Task: estimate the PBEsol result for the band of the torsion of OH bonded to Hf (one mode per cell) at the reacting site after the step Hf-O-H* + Ti(OMe)4 → Hf-O-Ti(OMe)3* + MeOH (earlier: HfCl4 binds at O-H and loses Cl as HCl, then H2O replaces the grafted group's Cl with OH, releasing HCl (three times)) on hydroxylated (101) face of α-cristobalite SiO2 with 4.9 OH nm⁻² present as single silanols (supercell cross-section 1.6 nm²) (remark: not checked against measurements; the product may have lower forms; less sure, as it couples to atoms that were held; rough, from few k-points).
Answer: infrared intensity (per cell, summed over both in-plane directions) 9.8 km/mol